crystal, space group, theory, result
AuLaSi3Y, Fmmm, DFT-r2SCAN, "electrons per atom (filled shells, La 5d) 2.4; band centre from the Fermi level (filled shells, La 5d) -2.69 eV; electrons per atom (filled shells, La 4f) 0.2; band centre from the Fermi level (filled shells, La 4f) -2.27 eV; electrons per atom (filled shells, Y 4d) 2.1; band centre from the Fermi level (filled shells, Y 4d) -2.47 eV"
Cu5Ge2Pd, Pbam, DFT-r2SCAN, "electrons per atom (filled shells, Ge 4p) 3.2; band centre from the Fermi level (filled shells, Ge 4p) -4.27 eV"
Mn2MoP4W, P-6m2, DFT-r2SCAN, "electrons per atom (filled shells, P 3p) 3.6; band centre from the Fermi level (filled shells, P 3p) -4.69 eV"
Ba4GaGe3, Pmm2, DFT-r2SCAN, "electrons per atom (filled shells, Ge 4s) 1.6; band centre from the Fermi level (filled shells, Ge 4s) -7.96 eV; electrons per atom (filled shells, Ge 4p) 3.6; band centre from the Fermi level (filled shells, Ge 4p) -1.87 eV"
BaIr2GaAs, I4mm, DFT-r2SCAN, "electrons per atom (filled shells, Ba 5p) 6.0; band centre from the Fermi level (filled shells, Ba 5p) -13.83 eV; electrons per atom (filled shells, Ir 5d) 8.0; band centre from the Fermi level (filled shells, Ir 5d) -2.99 eV; electrons per atom (filled shells, Ga 4s) 1.4; band centre from the Fermi level (filled shells, Ga 4s) -6.64 eV"
BF5In2, Cm, r2SCAN+rVV10, "electrons per atom (filled shells, In 5s) 1.1; band centre from the valence band top (filled shells, In 5s) -4.40 eV; electrons per atom (filled shells, In 5p) 1.1; band centre from the valence band top (filled shells, In 5p) -3.18 eV; electrons per atom (filled shells, B 2p) 0.8; band centre from the valence band top (filled shells, B 2p) -8.84 eV"
Ca2MnPtO6, C2/m, r2SCAN+U, "electrons per atom (filled shells, Mn 3d) 4.8; band centre from the valence band top (filled shells, Mn 3d) -4.49 eV; electrons per atom (filled shells, Pt 5d) 7.6; band centre from the valence band top (filled shells, Pt 5d) -4.07 eV; electrons per atom (filled shells, O 2p) 5.1; band centre from the valence band top (filled shells, O 2p) -3.20 eV"
Pt5As, C2/m, DFT-r2SCAN, "electrons per atom (filled shells, Pt 5d) 9.0; band centre from the Fermi level (filled shells, Pt 5d) -3.31 eV; electrons per atom (filled shells, As 4s) 1.6; band centre from the Fermi level (filled shells, As 4s) -12.64 eV; electrons per atom (filled shells, As 4p) 3.3; band centre from the Fermi level (filled shells, As 4p) -6.12 eV"
MnPd9Zn2, P4/mmm, DFT-r2SCAN, "electrons per atom (filled shells, Mn 3d) 5.4; band centre from the Fermi level (filled shells, Mn 3d) -2.94 eV; electrons per atom (filled shells, Pd 4d) 9.4; band centre from the Fermi level (filled shells, Pd 4d) -2.65 eV; electrons per atom (filled shells, Zn 3d) 10; band centre from the Fermi level (filled shells, Zn 3d) -6.98 eV"
BaCu2Ga, R-3m, DFT-r2SCAN, "electrons per atom (filled shells, Ga 4p) 3.2; band centre from the Fermi level (filled shells, Ga 4p) -2.37 eV"
LaNiAs2, I-4m2, DFT-r2SCAN, "electrons per atom (filled shells, La 5d) 2.2; electrons per atom (filled shells, La 4f) 0.2; band centre from the Fermi level (filled shells, La 4f) -1.74 eV; electrons per atom (filled shells, Ni 3d) 8.9; band centre from the Fermi level (filled shells, Ni 3d) -1.97 eV; electrons per atom (filled shells, As 4s) 1.6"
La3YSe4, Cmmm, r2SCAN+rVV10, "electrons per atom (filled shells, La 5d) 2.2; electrons per atom (filled shells, La 4f) 0.2; band centre from the Fermi level (filled shells, La 4f) -2.25 eV; electrons per atom (filled shells, Y 4d) 2.0; electrons per atom (filled shells, Se 4p) 4.5; band centre from the Fermi level (filled shells, Se 4p) -4.64 eV"
C32H36N8O2Tl2, P-1, r2SCAN+rVV10, "electrons per atom (filled shells, O 2p) 4.9; band centre from the valence band top (filled shells, O 2p) -2.98 eV; electrons per atom (filled shells, N 2p) 3.3; band centre from the valence band top (filled shells, N 2p) -3.60 eV; electrons per atom (filled shells, H 1s) 0.7; band centre from the valence band top (filled shells, H 1s) -4.89 eV"
AgAl4InTe8, C2, r2SCAN+rVV10, "electrons per atom (filled shells, Ag 4d) 9.9; band centre from the valence band top (filled shells, Ag 4d) -3.45 eV; electrons per atom (filled shells, In 5s) 1.1; band centre from the valence band top (filled shells, In 5s) -6.26 eV; electrons per atom (filled shells, In 5p) 1.7; electrons per atom (filled shells, Al 3p) 1.8"
At6GdSb, C2, r2SCAN+rVV10, "electrons per atom (filled shells, Gd 5d) 1.8; band centre from the valence band top (filled shells, Gd 5d) -2.29 eV; electrons per atom (filled shells, Gd 4f) 7.1; band centre from the valence band top (filled shells, Gd 4f) -5.07 eV; electrons per atom (filled shells, Sb 5s) 2.0; band centre from the valence band top (filled shells, Sb 5s) -8.31 eV"
Cl2OSc2, C2/m, r2SCAN+rVV10, "electrons per atom (filled shells, Sc 3d) 1.5; band centre from the valence band top (filled shells, Sc 3d) -3.60 eV; electrons per atom (filled shells, O 2p) 4.9; band centre from the valence band top (filled shells, O 2p) -5.99 eV; electrons per atom (filled shells, Cl 3p) 5.4; band centre from the valence band top (filled shells, Cl 3p) -5.28 eV"
Ba2La4CuPtO10, Cmmm, r2SCAN+U, "electrons per atom (filled shells, Ba 5p) 5.9; band centre from the valence band top (filled shells, Ba 5p) -12.10 eV; electrons per atom (filled shells, La 5d) 1.2; band centre from the valence band top (filled shells, La 5d) -3.06 eV; electrons per atom (filled shells, La 4f) 0.2; band centre from the valence band top (filled shells, La 4f) -2.18 eV"
Al3INa4O12Si3, P-43n, DFT-r2SCAN, "electrons per atom (filled shells, I 5p) 5.7; band centre from the valence band top (filled shells, I 5p) -0.03 eV"
Ac2LaNa3S6, C2/m, r2SCAN+rVV10, "electrons per atom (filled shells, La 5d) 1.7; electrons per atom (filled shells, La 4f) 0.2; band centre from the valence band top (filled shells, La 4f) -0.62 eV; electrons per atom (filled shells, Ac 6d) 1.8; electrons per atom (filled shells, Ac 5f) 0.5; band centre from the valence band top (filled shells, Ac 5f) -1.79 eV"
Ra2S4U, Pbam, r2SCAN+rVV10, "electrons per atom (filled shells, U 6d) 2.3; electrons per atom (filled shells, U 5f) 2.9; band centre from the valence band top (filled shells, U 5f) -0.90 eV; electrons per atom (filled shells, S 3p) 5.0; band centre from the valence band top (filled shells, S 3p) -2.66 eV"
Cr3O14P4Sr, P2_1/c, r2SCAN+U, "electrons per atom (filled shells, Cr 3d) 4.4; band centre from the valence band top (filled shells, Cr 3d) -1.96 eV; electrons per atom (filled shells, P 3p) 1.0; band centre from the valence band top (filled shells, P 3p) -8.07 eV; electrons per atom (filled shells, O 2p) 4.9; band centre from the valence band top (filled shells, O 2p) -5.96 eV"
Au4Ga2Sn, Cmmm, DFT-r2SCAN, "electrons per atom (filled shells, Au 5d) 9.6; band centre from the Fermi level (filled shells, Au 5d) -4.83 eV; electrons per atom (filled shells, Ga 4s) 1.4; band centre from the Fermi level (filled shells, Ga 4s) -6.49 eV; electrons per atom (filled shells, Ga 4p) 2.1; band centre from the Fermi level (filled shells, Ga 4p) -4.22 eV"
HoMn12, I-4m2, DFT-r2SCAN, "electrons per atom (filled shells, Ho 5d) 2.4; band centre from the Fermi level (filled shells, Ho 5d) -2.28 eV; electrons per atom (filled shells, Mn 3d) 5.6; band centre from the Fermi level (filled shells, Mn 3d) -3.38 eV"
C9H8Br2O3, P2_1, r2SCAN+rVV10, "electrons per atom (filled shells, C 2p) 2.6; band centre from the valence band top (filled shells, C 2p) -5.12 eV; electrons per atom (filled shells, H 1s) 0.6; band centre from the valence band top (filled shells, H 1s) -5.26 eV; electrons per atom (filled shells, O 2p) 4.5; band centre from the valence band top (filled shells, O 2p) -3.81 eV"
Ag3CaLa2, P4/mmm, DFT-r2SCAN, "electrons per atom (filled shells, La 5d) 2.4; band centre from the Fermi level (filled shells, La 5d) -1.70 eV; electrons per atom (filled shells, La 4f) 0.1; band centre from the Fermi level (filled shells, La 4f) -1.53 eV; electrons per atom (filled shells, Ag 4d) 9.8; band centre from the Fermi level (filled shells, Ag 4d) -5.02 eV"
La2Mg, I4/mmm, DFT-r2SCAN, "electrons per atom (filled shells, La 5d) 2.5; band centre from the Fermi level (filled shells, La 5d) -1.00 eV; electrons per atom (filled shells, La 4f) 0.1; band centre from the Fermi level (filled shells, La 4f) -0.63 eV"
Co4Ge4Y3, Immm, DFT-r2SCAN, "electrons per atom (filled shells, Y 4d) 2.1; band centre from the Fermi level (filled shells, Y 4d) -2.54 eV; electrons per atom (filled shells, Co 3d) 7.9; band centre from the Fermi level (filled shells, Co 3d) -1.77 eV; electrons per atom (filled shells, Ge 4s) 1.4; band centre from the Fermi level (filled shells, Ge 4s) -9.19 eV"
Sc4NiCu2Ga, R-3m, DFT-r2SCAN, "electrons per atom (filled shells, Sc 3d) 1.9; band centre from the Fermi level (filled shells, Sc 3d) -1.99 eV; electrons per atom (filled shells, Ni 3d) 8.9; band centre from the Fermi level (filled shells, Ni 3d) -2.08 eV; electrons per atom (filled shells, Cu 3d) 9.7; band centre from the Fermi level (filled shells, Cu 3d) -3.37 eV"
CuCrTiS4, P2, DFT-r2SCAN, "electrons per atom (filled shells, S 3p) 4.7; band centre from the valence band top (filled shells, S 3p) -3.65 eV"
Sc2CuAl, P4/mmm, DFT-r2SCAN, "electrons per atom (filled shells, Sc 3d) 1.9; band centre from the Fermi level (filled shells, Sc 3d) -1.85 eV; electrons per atom (filled shells, Cu 3d) 9.7; band centre from the Fermi level (filled shells, Cu 3d) -3.38 eV; electrons per atom (filled shells, Al 3p) 2.6; band centre from the Fermi level (filled shells, Al 3p) -2.39 eV"
NSc2Sn, R-3m, DFT-r2SCAN, "electrons per atom (filled shells, N 2p) 4.2; band centre from the Fermi level (filled shells, N 2p) -4.34 eV"
Bi2Na3Te6Y, C2/m, r2SCAN+rVV10, "electrons per atom (filled shells, Te 5p) 4.7; band centre from the valence band top (filled shells, Te 5p) -1.63 eV"